| compound | method | valence band offset of the film with respect to the substrate [eV] | conduction band offset of the film with respect to the substrate [eV] |
|---|---|---|---|
| cubic RbH (100) on a rhombohedral MoS₂ (0001) substrate | r2SCAN+rVV10 with HSE06 band edges | 0.710 | 3.20 |